Simulation summary

r²SCAN run on α-quartz SiO2 (space group P3221), Ir on Si's site, in its lowest form at each charge (remark: not checked against measurements) finished: relaxation volume for q = +1, EF at the VBM = 1.5 Å³, charge-state +1 relaxation volume, Fermi level pinned to the conduction band edge = 16.4 Å³, rate of change of the formation energy with equibiaxial tensile strain in (001), charge +1, Fermi level at the top of the valence band = 29 meV/%, lowest slope of formation energy vs. tensile strain among defect orientations, uniaxial stress along [100], charge +1, Fermi level at the valence band maximum = -7 meV/%, formation energy change per unit tensile strain under [100] uniaxial stress, highest value over orientations, q = +1, EF at the valence band maximum = 44 meV/%
HSE run on monoclinic HfO2 (space group P21/c), interstitial K, in the lowest form on its migration path (remark: a rival form or path lies close; not checked against measurements) finished: relaxation volume for q = +1, EF at the VBM = 14.0 Å³, charge-state +1 relaxation volume, Fermi level pinned to the conduction band edge = 14.1 Å³
DD-r2SCAN run on diamond cubic silicon (space group No. 227), Al_Si–B_Si complex, ground-state structure at each charge state q (remark: the pair may not be bound) finished: relaxation volume for q = -2, EF at the VBM = -12.8 Å³, charge-state -2 relaxation volume, Fermi level pinned to the conduction band edge = -7.3 Å³, rate of change of the formation energy with equibiaxial tensile strain in (001), charge -2, Fermi level at the top of the valence band = 100 meV/%, lowest slope of formation energy vs. tensile strain among defect orientations, uniaxial stress along [110], charge -2, Fermi level at the valence band maximum = 44 meV/%, formation energy change per unit tensile strain under [110] uniaxial stress, highest value over orientations, q = -2, EF at the valence band maximum = 50 meV/%
HSE run on HfZrO₄ (HZO) (space group No. 7), point defect W_Hf, chemically ordered alloy, most stable configuration at every charge state (remark: not checked against measurements) finished: relaxation volume for q = +1, EF at the VBM = -4.5 Å³, charge-state +1 relaxation volume, Fermi level pinned to the conduction band edge = -2.8 Å³
DD-r2SCAN run on 4H-silicon carbide (space group No. 186), point defect Fe_Si, ground-state structure at each charge state q (remark: not checked against measurements) finished: V_rel (q = 0) = 3.4 Å³, rate of change of formation energy with (001) in-plane biaxial tensile strain at charge 0 = -60 meV/%, dE_f/dε for uniaxial stress ∥ [100] (ε > 0 in tension, q = 0, min. over orientations) = -35 meV/%, strain sensitivity of the defect formation energy under [100] uniaxial tensile stress, signed maximum over orientations (q = 0) = -2 meV/%
r²SCAN run on rocksalt magnesia, point defect Cr_Mg, ground-state structure at each charge state q (remark: not checked against measurements) finished: relaxation volume for q = +1, EF at the VBM = -0.8 Å³, charge-state +1 relaxation volume, Fermi level pinned to the conduction band edge = 9.0 Å³
DD-r2SCAN run on beta-silicon nitride (space group No. 176), point defect As_Si, ground-state structure at each charge state q (remark: not checked against measurements) finished: relaxation volume for q = -1, EF at the VBM = 4.9 Å³, charge-state -1 relaxation volume, Fermi level pinned to the conduction band edge = 2.7 Å³, rate of change of the formation energy with equibiaxial tensile strain in (001), charge -1, Fermi level at the top of the valence band = -240 meV/%, lowest slope of formation energy vs. tensile strain among defect orientations, uniaxial stress along [100], charge -1, Fermi level at the valence band maximum = -156 meV/%, formation energy change per unit tensile strain under [100] uniaxial stress, highest value over orientations, q = -1, EF at the valence band maximum = 19 meV/%
r²SCAN run on B3 aluminum arsenide, V_As–Hᵢ complex, ground-state structure at each charge state q (remark: not checked against measurements) finished: relaxation volume for q = -1, EF at the VBM = -17.4 Å³, charge-state -1 relaxation volume, Fermi level pinned to the conduction band edge = -14.3 Å³, min. slope of formation energy vs. (001) biaxial tensile strain across orientational variants of the defect, q = -1, EF = VBM = 86 meV/%, maximum dE_f/dε over defect orientations for biaxial tensile strain in the (001) plane, q = -1, EF at the VBM = 88 meV/%, lowest slope of formation energy vs. tensile strain among defect orientations, uniaxial stress along [110], charge -1, Fermi level at the valence band maximum = -30 meV/%, formation energy change per unit tensile strain under [110] uniaxial stress, highest value over orientations, q = -1, EF at the valence band maximum = 114 meV/%
DD-r2SCAN run on C (carbon) (space group No. 227), point defect Nb_C, ground-state structure at each charge state q finished: V_rel (q = 0) = 15.3 Å³, (dE_f/dε_∥)_min over orientations, (001) biaxial strain, tension positive, q = 0 = -838 meV/%, biaxial strain coefficient of the defect formation energy ((001) plane, tensile positive), highest value over all orientations, charge state 0 = -717 meV/%, dE_f/dε for uniaxial stress ∥ [110] (ε > 0 in tension, q = 0, min. over orientations) = -415 meV/%, strain sensitivity of the defect formation energy under [110] uniaxial tensile stress, signed maximum over orientations (q = 0) = -355 meV/%
r²SCAN run on wurtzite aluminum nitride, Zn_Al–V_N complex, ground-state structure at each charge state q (remark: not checked against measurements) finished: relaxation volume for q = +2, EF at the VBM = 10.3 Å³, charge-state +2 relaxation volume, Fermi level pinned to the conduction band edge = 23.8 Å³, rate of change of the formation energy with equibiaxial tensile strain in (001), charge +2, Fermi level at the top of the valence band = -34 meV/%, lowest slope of formation energy vs. tensile strain among defect orientations, uniaxial stress along [100], charge +2, Fermi level at the valence band maximum = -26 meV/%, formation energy change per unit tensile strain under [100] uniaxial stress, highest value over orientations, q = +2, EF at the valence band maximum = -5 meV/%
HSE run on wurtzite GaN (space group P63mc), Ge on Ga's site next to a vacancy of N, in its lowest form at each charge (remark: not checked against measurements) finished: V_rel (q = 0) = -0.8 Å³, rate of change of formation energy with (001) in-plane biaxial tensile strain at charge 0 = 244 meV/%, strain derivative of the defect formation energy under uniaxial tension along [100], charge state 0 = 83 meV/%
r²SCAN run on Al3Ta (space group I4/mmm), interstitial O, D022 structure (remark: another form has nearly the same energy) finished: relaxation volume V_rel calculated with a supercell of 256 lattice sites = 7.2 Å³, d_min(defect–Al) = 1.99 angstrom, Bader charge of the O defect atom = -1.93 e
DD-r2SCAN run on theta-aluminium oxide, V_Al–V_O complex, ground-state structure at each charge state q (remark: not checked against measurements) finished: relaxation volume for q = +1, EF at the VBM = -0.9 Å³, charge-state +1 relaxation volume, Fermi level pinned to the conduction band edge = 6.3 Å³
DD-r2SCAN run on anatase titania, point defect Mn_Ti, ground-state structure at each charge state q (remark: not checked against measurements) finished: relaxation volume for q = -2, EF at the VBM = 7.1 Å³, charge-state -2 relaxation volume, Fermi level pinned to the conduction band edge = 7.5 Å³
r²SCAN run on Mo₃Si (trimolybdenum silicide) (space group No. 223), off-center substitutional C at the Mo site finished: relaxation volume V_rel calculated with a supercell of 216 lattice sites = -5.4 Å³, d_min(defect–Si) = 2.01 angstrom, off-centre displacement of the C defect atom from its site = 0.98 angstrom, Bader charge of the C defect atom = -1.56 e
GGA-PBEsol run on ferrite (iron), point defect Zr_Fe (remark: the same calculation in RPBE missed its lab check) finished: V_rel = 9.7 Å³, strain derivative of the formation energy under tensile biaxial strain in the (110) plane = -169 meV/%, formation energy change per unit tensile strain under [100] uniaxial stress = -42 meV/%
HSE run on rhombohedral lanthanum aluminum oxide (space group No. 167), N_O–V_O complex, at the global minimum of its migration energy profile (remark: rough, as the host's stress is far from linear; a rival form or path lies close; not checked against measurements) finished: relaxation volume for q = +1, EF at the VBM = 1.6 Å³, charge-state +1 relaxation volume, Fermi level pinned to the conduction band edge = 0.1 Å³
r²SCAN run on germanium-I, point defect Crᵢ, at the global minimum of its migration energy profile (remark: this method missed its lab check) finished: relaxation volume for q = +1, EF at the VBM = 13.5 Å³, charge-state +1 relaxation volume, Fermi level pinned to the conduction band edge = 21.0 Å³
r²SCAN run on bixbyite indium sesquioxide (space group No. 206), Si_In–V_O complex, ground-state structure at each charge state q (remark: not checked against measurements) finished: relaxation volume for q = +3, EF at the VBM = -3.3 Å³, charge-state +3 relaxation volume, Fermi level pinned to the conduction band edge = 12.9 Å³, min. slope of formation energy vs. (001) biaxial tensile strain across orientational variants of the defect, q = +3, EF = VBM = 4 meV/%, maximum dE_f/dε over defect orientations for biaxial tensile strain in the (001) plane, q = +3, EF at the VBM = 60 meV/%, lowest slope of formation energy vs. tensile strain among defect orientations, uniaxial stress along [110], charge +3, Fermi level at the valence band maximum = -50 meV/%, formation energy change per unit tensile strain under [110] uniaxial stress, highest value over orientations, q = +3, EF at the valence band maximum = 81 meV/%
HSE run on InGaZnO₄ (IGZO) (space group No. 10), Sn_Ga–V_Ga complex, cation-ordered phase, lowest-total-energy configuration at each defect charge (remark: not checked against measurements) finished: relaxation volume for q = -2, EF at the VBM = 12.2 Å³, charge-state -2 relaxation volume, Fermi level pinned to the conduction band edge = 4.8 Å³, rate of change of the formation energy with equibiaxial tensile strain in (001), charge -2, Fermi level at the top of the valence band = -248 meV/%, strain derivative of the defect formation energy under uniaxial tension along [100], charge state -2, Fermi level at the VBM = -40 meV/%
r²SCAN run on PtAl₂ (platinum dialuminide) (space group No. 225), point defect Pt_Al finished: relaxation volume V_rel calculated with a supercell of 192 lattice sites = 0.7 Å³, d_min(defect–Pt) = 2.66 angstrom, Bader charge of the Pt defect atom = -0.80 e
r²SCAN run on NiAl (nickel monoaluminide) (space group No. 221), Al diffusion via vacancies, host-atom diffusion finished: ΔV_rel (ground state) = -6.5 Å³, saddle-point relaxation volume = -0.2 Å³
HSE run on β-Ga2O3 (space group C2/m), Os on Ga's site, in its lowest form at each charge (remark: not checked against measurements) finished: relaxation volume for q = +1, EF at the VBM = 3.3 Å³, charge-state +1 relaxation volume, Fermi level pinned to the conduction band edge = 10.7 Å³
r²SCAN run on c-boron arsenide, V_As–Hᵢ complex, ground-state structure at each charge state q (remark: not checked against measurements) finished: relaxation volume for q = +1, EF at the VBM = 3.1 Å³, charge-state +1 relaxation volume, Fermi level pinned to the conduction band edge = 2.0 Å³, rate of change of the formation energy with equibiaxial tensile strain in (001), charge +1, Fermi level at the top of the valence band = -42 meV/%, lowest slope of formation energy vs. tensile strain among defect orientations, uniaxial stress along [110], charge +1, Fermi level at the valence band maximum = -32 meV/%, formation energy change per unit tensile strain under [110] uniaxial stress, highest value over orientations, q = +1, EF at the valence band maximum = -9 meV/%
r²SCAN run on NiSi (nickel monosilicide) (space group No. 62), point defect Nb_Ni finished: relaxation volume V_rel calculated with a supercell of 192 lattice sites = 11.5 Å³, d_min(defect–Si) = 2.42 angstrom, off-centre displacement of the Nb defect atom from its site = 0.25 angstrom, Bader charge of the Nb defect atom = 0.86 e
r²SCAN run on NbSi₂ (niobium disilicide) (space group No. 180), point defect Cu_Si finished: relaxation volume V_rel calculated with a supercell of 243 lattice sites = 1.3 Å³, d_min(defect–Si) = 2.50 angstrom, Bader charge of the Cu defect atom = -0.30 e
GGA-PBEsol run on L12 scandium trialuminide (space group No. 221), point defect Ti_Sc (remark: not checked against measurements) finished: V_rel = -6.6 Å³, strain derivative of the formation energy under tensile biaxial strain in the (001) plane = 59 meV/%, formation energy change per unit tensile strain under [100] uniaxial stress = 24 meV/%
r²SCAN run on CoSi₂ (cobalt disilicide) (space group No. 225), point defect Ge_Si finished: relaxation volume V_rel calculated with a supercell of 192 lattice sites = 2.9 Å³, d_min(defect–Co) = 2.34 angstrom, Bader charge of the Ge defect atom = 0.20 e
r²SCAN run on face-centered cubic iridium, Cr_Ir–V_Ir complex, at the global minimum of its migration energy profile (remark: a rival form or path lies close; the same calculation in PBEsol missed its lab check) finished: V_rel = -6.9 Å³
r²SCAN run on Rh (metallic rhodium) (space group No. 225), substitutional vanadium dopant (remark: the same calculation in PBEsol missed its lab check) finished: V_rel = -0.9 Å³, strain derivative of the formation energy under tensile biaxial strain in the (111) plane = 23 meV/%, formation energy change per unit tensile strain under [100] uniaxial stress = 6 meV/%
HSE run on zincblende boron nitride, C_N–V_N complex, ground-state structure at each charge state q (remark: not checked against measurements) finished: V_rel (q = 0) = 0.8 Å³, (dE_f/dε_∥)_min over orientations, (001) biaxial strain, tension positive, q = 0 = -42 meV/%, biaxial strain coefficient of the defect formation energy ((001) plane, tensile positive), highest value over all orientations, charge state 0 = -11 meV/%, dE_f/dε for uniaxial stress ∥ [110] (ε > 0 in tension, q = 0, min. over orientations) = -35 meV/%, strain sensitivity of the defect formation energy under [110] uniaxial tensile stress, signed maximum over orientations (q = 0) = -6 meV/%
r²SCAN run on zincblende SiGe (space group No. 216), Fᵢ–Oᵢ complex, chemically ordered alloy, most stable configuration at every charge state (remark: not checked against measurements) finished: relaxation volume for q = -1, EF at the VBM = 15.6 Å³, charge-state -1 relaxation volume, Fermi level pinned to the conduction band edge = 18.4 Å³, min. slope of formation energy vs. (001) biaxial tensile strain across orientational variants of the defect, q = -1, EF = VBM = -115 meV/%, maximum dE_f/dε over defect orientations for biaxial tensile strain in the (001) plane, q = -1, EF at the VBM = -103 meV/%, lowest slope of formation energy vs. tensile strain among defect orientations, uniaxial stress along [110], charge -1, Fermi level at the valence band maximum = -102 meV/%, formation energy change per unit tensile strain under [110] uniaxial stress, highest value over orientations, q = -1, EF at the valence band maximum = 3 meV/%